First-principles data

| crystal | case | method | remark | sliding barrier (out of AbA BcA stacking) [meV per unit cell] | sliding barrier per area (out of AbA BcA stacking) [meV/Å²] | energy barrier for sliding out of AbA CaB stacking [meV per unit cell] |
|---|---|---|---|---|---|---|
| a parallel bilayer of CdI2-type ZnCl2 on H-MoTe2 sliding from AbA BcA to AbA CaB stacking | sites lettered from the bottom, anions in capitals, strained to a common lattice | r2SCAN+rVV10 | not checked against measurements; rough, as the fitted sliding curve is poor | 14.85 | 1.374 | 5.78 |